Simulation summary

We ran r²SCAN+rVV10 on the reaction Si-H + NH3 → Si-NH2 + H2 of one molecule with one Si-H bond in hydrogenated amorphous silicon, with 10% H (modelled as H12Si108) (at one 1.51 Å bond picked for a low product, with the attacked Si bonded to 1 H and 3 Si, and the leaving H to 1 Si, with the molecule beside it, before it reacts) (remark: a learned potential made the glass) and found that its separation between the Si under attack and the departing H is 1.51 Å, its Si···N separation of the attacked centre and the guest molecule's N is 4.14 Å, its r(N_mol···H_transferred) is 1.02 Å and its H–H distance between the leaving and transferred atoms is 5.04 Å.